Computed values

r2SCAN+rVV10 gives orthorhombic AuTe₂I (Pmma, #51) a shear elastic modulus of 15 GPa and a Young's modulus E of 40 GPa.
HSE06 gives orthorhombic Cs₂Bi₂O₅ (cesium bismuth oxide) (Imma, #74) a heat of formation of -1.03 eV/atom.
r2SCAN+rVV10 gives orthorhombic Fe₅B₂ (iron boride) (Cmmm, #65) a density of 7.40 g/cm3, a formation energy with respect to competing phases of 25 meV per atom, an E_coh per atom of 5.51 eV/atom and a total DOS at the Fermi energy of 0.36 per eV per atom.
r2SCAN+rVV10 predicts that the (211) surface of sillenite AlBi₁₂O₂₀ has a γ_surf of 0.66 J/m^2.
r2SCAN predicts that rhombohedral Ru₄Rh₅ intermetallic (R3̄m, #166) has a density of 12.44 g/cm3, a formation energy with respect to competing phases of 10 meV per atom, an E_coh per atom of 5.82 eV/atom and a total DOS at the Fermi energy of 1.02 per eV per atom.
HSE06 gives tetragonal LiGeBO₄ (I4̄, #82) a calculated direct gap E_g^dir of 7.06 eV and a calculated E_g (with SOC) of 6.78 eV.
r2SCAN+rVV10 predicts that tetragonal LiSm₂GaO (lithium samarium gallium oxide) (P4/mmm, #123) has a compression modulus of 83 GPa.
r2SCAN+rVV10 gives beta-ThSiO₄ a net magnetization of 0.00 Bohr magnetons per atom.
r2SCAN gives trigonal ZnHfN₂ (zinc hafnium nitride) (P3m1, #156) a shear elastic modulus of 94 GPa and a Young's modulus E of 243 GPa.
r2SCAN gives cubic Fe₇Al intermetallic (Im3̄m, #229) a volume of 11.9 Å3/atom.
r2SCAN predicts that Ru3ZnSi2 (P4/mmm) has a volume of 12.7 Å3/atom.
r2SCAN gives the (01-18) surface of ZnAlAsSe (R3m) a γ_surf of 0.65 J/m^2.